DFT results

[r²SCAN] MgMo2Si2 (P4/mbm), neutral Mo vacancy, 30-atom cell: DOS within ~0.4 eV of E_F = 0.287 states/eV per atom